Q: What does B2GP-PLYP-D3(BJ)//ωB97X-D3(BJ) give for the gas-phase dissociative ionization e⁻ + ZnMe(NMe2) → ZnMe⁺ + NMe2 + 2 e⁻ (remark: not checked against measurements)?
A: The thermochemical threshold energy at 0 K is 10.21 eV.

Q: What does RPBE give for Rh(111) with Pd in a quarter of its top layer (remark: the added element's arrangement is assumed)?
A: The work function is 5.0 eV.

Q: What does harmonic transition-state theory on RPBE//rev-vdW-DF2 give for Mo(110): N₂H₄* → 2 NH₂*?
A: The log10 of the forward rate constant in s⁻¹ (200 °C) is 11.3, the log10 of the forward rate constant in s⁻¹ (300 °C) is 11.7, the log10 of the forward rate constant in s⁻¹ (400 °C) is 12.0, the log10 of the backward rate constant in s⁻¹ (300 °C, per site at unit coverages) is -11.7 and the log10 of the reaction probability per collision from the gas (300 °C) is 0.0.

Q: What does HSE06 on r2SCAN geometries give for an O atom (bonded to 2 In, 1 Ga and 1 Zn; 3.52 Å from the defect) at an O vacancy holding one H (charge +1; as H on metal; the missing O was bonded to 3 In and 1 Zn; nearest metals Zn at 1.9 Å, In at 2.1 Å, In at 2.5 Å, In at 2.6 Å and Zn at 3.5 Å) in amorphous mixed oxide of indium, gallium and zinc in the atomic proportions 2:1:1 (remark: such values missed their lab check; a learned potential made the glass)?
A: The quadrupole coupling C_Q of ¹⁷O is 2.57 MHz.

Q: What does one-shot HSE06 on r2SCAN+rVV10 orbitals and geometries give for free-standing SnO₂ in the rutile structure (P42/mnm, (100) slab, thickness = 10 cation layers) (clean surface) (remark: not checked against measurements; a one-shot gap may be too wide; the k-mesh can miss a band edge)?
A: The electron affinity (from the bulk band edge, mean of both faces) is 6.38 eV.

Q: What does HSE06 on r2SCAN geometries give for the antiphase boundary on (110) in BN (boron nitride) (F-43m, No. 216) (one fault every 30 Å, translated parallel to the plane from the ideal position, stretched 3% perpendicular to it at constant stress, mechanical work included) (remark: not checked against measurements)?
A: The calculated band gap narrowing is 1.083 eV, the valence band edge relative to the perfect crystal's is 1.051 eV, the conduction band edge relative to the perfect crystal's is -0.032 eV and the calculated band gap without the fault is 5.443 eV.

Task: estimate the GGA-PBEsol result for a single Mo adatom on the Cu(100) surface whose outermost layer is one-quarter Ni (remark: not checked against measurements; functionals disagree on its spin; the added element's arrangement is assumed).
Answer: hopping diffusion barrier in the easiest direction 1.037 eV

Task: estimate the r2SCAN+rVV10 result for wurtzite-type AlN with scandium on 50% of the cation sites, filling adjoining basal planes sequentially (stress: 0, cell: Al₂₄Sc₂₄N₄₈, polarization switching: homogeneous, path: via layered hexagonal) (remark: not checked against measurements).
Answer: switching barrier 35.7 meV per formula unit and energy of the reversed state relative to the start, with the dopants left in place 0.0 meV per formula unit

Q: What does PBEsol + Boltzmann transport with a constant mean free path give for LaRu₂As₂ (I4/mmm, No. 139) (after r2SCAN structural relaxation) (remark: the same calculation in r2SCAN missed its lab check; so anisotropic that a polycrystal's value can lie far from the mean)?
A: The apparent carrier density from the size of the mean Hall coefficient at 295 K is 10.5 ×10²² cm⁻³ and the Hall mobility at 295 K per nm of mean free path is 0.398 cm²/(V s).

Task: estimate the r2SCAN+rVV10 result for Bi_1 on monolayer MoS₂.
Answer: distance to the nearest S atom (at the easiest hop's saddle) 3.48 Å, height above the clean surface's outermost atom (at the easiest hop's saddle) 3.04 Å, Bader charge (at the easiest hop's saddle) 0.13 e and magnitude of its Hirshfeld spin moment (at the easiest hop's saddle) 2.62 μB

Q: What does LAK on r2SCAN geometries give for an O atom (bonded to 2 In and 1 Zn; 3.41 Å from the defect) at an O vacancy (charge 0; the missing O was bonded to 2 Ga and 2 Zn; nearest metals Ga at 1.5 Å, Zn at 1.8 Å, Zn at 1.9 Å, Ga at 2.4 Å and Zn at 3.5 Å) in amorphous InGaZnO4 (cooled at 3 K/ps) (remark: such values missed their lab check; a learned potential made the glass)?
A: The quadrupole coupling C_Q of ¹⁷O is 4.43 MHz.

Task: estimate the ωB97M-V/SMD//B3LYP-D4 result for the aqueous cleavage of the Si-N bond of SiH-NH at a corner of the cage Si4(NH)6, whose other corners bear H (a cluster model of silicon nitride) by acid hydrolysis with H3O⁺ (3 additional explicit H₂O, etchant at 1 mol L⁻¹, associative reaction path) (remark: this method missed its lab check; a structure keeps a stray imaginary mode).
Answer: Gibbs energy of the second intermediate relative to the separated reactants (adduct, 25 °C) -25.3 kJ/mol

Q: What does HSE give for a Cu-for-Si substitution in zinc blende Si₀.₅Ge₀.₅ (an ordered alloy, charge 0, spin 1/2, about Cs symmetry, nucleus: Cu with 4 Ge at 2.33 to 2.39 Å, part of the defect, 2.39 Å from the atom with the most spin) (remark: not checked against measurements; not the lowest state that a search found; not HSE06's ground state; probably depends on the cell's size; a mean over unlike nuclei or directions; sensitive to the k-mesh; rough, as it's sensitive to the k-mesh; the sign means little, as η is near 1)?
A: The quadrupole coupling eQVzz/h of ⁶³Cu is 37.6 MHz and the field-gradient asymmetry η is 0.92.

Task: estimate the HSE result for O at an interstitial site in zinc blende gallium arsenide (F-43m, No. 216) (chemical potentials referenced to the elemental phases) (remark: a lower state may be missing; not checked against measurements).
Answer: formation energy with Fermi level in mid gap -0.58 eV, most stable charge with Fermi level in mid gap 0.00 e, formation energy with Fermi level at valence band top (charge 0) -0.58 eV and formation energy with Fermi level at valence band top (charge -2) 1.90 eV

Q: What does r²SCAN give for the junction with 4 monolayers of bcc Ta(110) between two fcc Rh(111) electrodes (lowest layer named first, shared in-plane supercell holding 11:9:11 surface cells, peak strain 0.4%, angle between close-packed rows across the lower interface 5°, across the upper 5°, metal on both sides oriented alike) (remark: an idealized interface)?
A: The interlayer spacing (between the Ta and the upper Rh) is 2.21 Å and the shortest Ta-Rh distance (between the Ta and the upper Rh) is 2.59 Å.

Task: estimate the HSE result for interstitial O in a stack with an a-ZrO₂ dielectric, TiN(001) top and bottom electrodes and 5.2 extra O per nm² (in the electrode, 2.3 Å from interface 1, 8.6×10¹³ cm⁻²) (remark: one site in one model; the defect moves or rebonds away from this site; includes a wider rearrangement of the stack; another form of the defect shifts it differently; only its sign was checked against measurements).
Answer: shift of the electron barrier (positive if the effective work function rises) -0.12 eV

Task: estimate the PBE0-D3(BJ)/SMD//B3LYP-D4 result for the SiH₂(OH)-SnH₃ + CH3C(O)OOH reaction in water (Si-Sn bond oxidation, cluster model of SiGeSn) (extra explicit H2O: 3, etchant: 1 mol/L, reaction type: multistep oxidation) (remark: this method missed its lab check).
Answer: Gibbs energy of the reactant complex relative to the separated reactants (25 °C) 13.1 kJ/mol, Gibbs energy of the first transition state relative to the separated reactants (Si-O forms and 2 H transfers, 25 °C) 56.4 kJ/mol, Gibbs energy of the intermediate relative to the separated reactants (adduct, 25 °C) 55.6 kJ/mol, Gibbs energy of the second transition state relative to the separated reactants (Sn-O forms, Si-Sn breaks, O-O breaks and H transfer, 25 °C) 63.5 kJ/mol and Gibbs energy of the product complex relative to the separated reactants (25 °C) -431.3 kJ/mol

Task: estimate the LC-ωPBE-D3(BJ)/SMD//B3LYP-D4 result for the oxidation of Si(SiH₃)₂(OH)-SiH₃ (a cluster analogue of silicon) at its Si-Si linkage by H₂O₂ plus HCl in aqueous media (3 additional explicit water molecules, 1 M preassociated etchant, stepwise oxidation) (remark: this method missed its lab check; the change with temperature is unreliable).
Answer: log10 of the Eyring rate per bond in s⁻¹ (80 °C, 1 mol/L of preassociated etchant) -8.8

Q: What does scalar-relativistic MP2 give for an isolated neutral Ne–Pd atom pair (lowest-lying state found, measured from the free-atom dissociation limit) (remark: not checked against measurements)?
A: The interaction energy (0.6 Å apart) is 501.7 eV, the interaction energy (0.7 Å apart) is 294.1 eV, the interaction energy (0.8 Å apart) is 180.7 eV, the interaction energy (0.9 Å apart) is 114.4 eV, the interaction energy (1 Å apart) is 72.77 eV and the interaction energy (1.1 Å apart) is 46.02 eV.

Task: estimate the GGA-PBEsol result for Si-doped polar orthorhombic (Pca2_1) HfO₂ with Si on 3.12% of the cation sites and uncompensated vacancies on 1.56% of the O sites (σ = 0, Hf₃₁SiO₆₃ SQS (one configuration), monodomain, direction 1 = longest axis, direction 3 = +P defined from the fluorite structure) (remark: not checked against measurements).
Answer: piezoelectric constant d33 -2.7 pm/V, piezoelectric constant d31 -2.7 pm/V, piezoelectric constant d32 -1.2 pm/V, piezoelectric constant d15 -3.1 pm/V, piezoelectric constant d24 8.9 pm/V and piezoelectric constant d33,f of a clamped film (along c) -3.91 pm/V

Q: What does rev-vdW-DF2 give for Ti(N(CH3)2)Cl2 adsorbed on N/Ti-terminated TiN(100)?
A: The Ti-Cl bond length within the adsorbate is 2.32 Å.

Q: What does PBEsol on r2SCAN+rVV10 geometries give for a slab model of the tetragonal Hf₀.₅Zr₀.₅O₂ (110) surface (P42/nmc, free-standing, 12 cation layers) (orientation given in the axes of a 3.6 × 3.6 × 5.2 Å cell, Hf planes alternating with Zr planes, both faces clean) (remark: not checked against measurements; it may have no barrier to the lower form; only metastable)?
A: The surface energy (mean of both faces) is 1.6 J/m², the energy relative to the bulk monoclinic (P21/c) phase is 331.0 meV per cation and the magnitude of the difference between its faces' vacuum levels is 0.18 eV.

Task: estimate the RPBE//r2SCAN+rVV10 result for the reaction In* + 3 F* + 3 HCOOH(g) → In vacancy + In(HCOO)3(g) + 3 HF(g) at a top In atom (originally bonded to 6 F) on (01-12) surface of InF₃ (periodic surface cell, 1.17 nm² in area) (remark: r2SCAN+rVV10 missed its lab check on which materials etch).
Answer: overall reaction energy per atom removed 2.48 eV

Task: estimate the harmonic transition-state theory on RPBE//rev-vdW-DF2 result for the reaction Ru(PhEt)(chd)* → Ru(cyclo[CH2CHCHCHCHCH])(PhEt)* + H* on Ru(0001) precovered with 10.1 H per nm² (1.59 nm² cell, PhEt: ethylbenzene, chd: 1,3-cyclohexadiene) (remark: the search may have missed a lower arrangement of the layer; may be too fast, as any rise to the separated fragments isn't counted; the reactant is unbound in this method, so this means little).
Answer: log10 of the forward rate constant in s⁻¹ (200 °C) 6.7, log10 of the forward rate constant in s⁻¹ (300 °C) 7.8 and log10 of the forward rate constant in s⁻¹ (400 °C) 8.6

Q: What does GGA-PBEsol give for the coincidence interface of Rh(111) with Si-terminated 3C-SiC(111) (4:3 coincidence cell, rotation angle 30°, SiC strained by 0.7% and 0.7%) (remark: the same calculation in r2SCAN missed its lab check; an idealized interface)?
A: The work of adhesion is 4.82 J/m².

Q: What does r²SCAN give for a Ge-for-Al substitution next to a F-for-O substitution in alpha-alumina (q = 0)?
A: The Bader charge of Al (one atom 2.6 Å from the defect's centre) is 2.52 e, the Bader charge of O (one atom 2.8 Å from the defect's centre) is -1.68 e, the Bader charge of O (one atom 3.0 Å from the defect's centre) is -1.68 e, the Bader charge of O (one atom 3.1 Å from the defect's centre) is -1.59 e, the Bader charge of O (one atom 3.2 Å from the defect's centre) is -1.67 e and the Bader charge of O (one atom 3.3 Å from the defect's centre) is -1.67 e.

Task: estimate the r²SCAN result for C at an interstitial site next to C at a substitutional site in diamond cubic silicon (Fd-3m, No. 227) (charge 0, D2d symmetry, local vibrational mode: the 3rd highest of 3) (remark: the ground state's spin is unsure).
Answer: share of the mode's kinetic energy (on one of the defect's two C) 0.26, share of the mode's kinetic energy (on the other of the defect's two C) 0.26, share of the mode's kinetic energy (on a Si 1.90 Å from the defect's C, the highest in share of 4 such) 0.11, share of the mode's kinetic energy (on a Si 1.90 Å from the defect's C, the 2nd highest in share of 4 such) 0.11, share of the mode's kinetic energy (on a Si 1.90 Å from the defect's C, the 3rd highest in share of 4 such) 0.10 and share of the mode's kinetic energy (on a Si 1.90 Å from the defect's C, the 4th highest in share of 4 such) 0.10

Q: What does r2SCAN-D4//ωB97X-D3(BJ) give for the gas-phase dissociative ionization e⁻ + CH3CF2 → CH2=CF2 + H⁺ + 2 e⁻ (parent molecule: 1,1-difluoroethyl radical) (remark: not checked against measurements)?
A: The thermochemical threshold energy at 0 K is 15.45 eV.

Task: estimate the transition-state theory on rev-vdW-DF2//r2SCAN+rVV10 result for the reaction O-H* + RuO4 → O-RuO3(OH)* at a full inhibitor layer of CF3COOH (bound by CF3COOH + OH* → C2O2F3* + H2O; 3.4 per nm²), less one molecule per cell, on OH-terminated amorphous SiO₂ (4.1 OH nm⁻²) (surface cell area 1.45 nm², p = 10 Pa) (remark: not checked against measurements; one patch of a glass that a learned potential made; the slab has a lower form; with estimated vibrations).
Answer: Arrhenius activation energy of the reaction from the adsorbed state (250 °C) 1.14 eV, log10 of the rate constant of the reaction from the adsorbed state in s⁻¹ (250 °C) 0.2, log10 of the reverse rate constant in s⁻¹ (250 °C) 12.1 and log10 of the forward rate per site in s⁻¹, ignoring the reverse reaction (250 °C) -8.4

Task: estimate the HSE06 on r2SCAN+rVV10 cells result for amorphous Zr2Al2O7 (remark: a learned potential made the glass).
Answer: calculated gap with tail states 5.40 eV

Task: estimate the GGA-PBEsol result for C (Fd-3m) (in tension along [111], other stresses relaxed) (remark: the same calculation in r2SCAN missed its lab check).
Answer: ideal tensile strength (first peak of the true stress) 88.6 GPa

Q: What does rev-vdW-DF2 give for an ordered monolayer of the amine C10H6F17N (R-NH2 → RNH2*, R = 1H,1H,2H,2H-perfluorodecyl) on unfunctionalized Cu₂O(111) (packing density 3.23 molecules/nm², 1 per supercell) (remark: this kind of calculation missed its lab check; such tilts were far too large; a non-stoichiometric surface may be more stable; includes a rearrangement of the surface)?
A: The tilt of the tails from the surface normal is 38 degrees.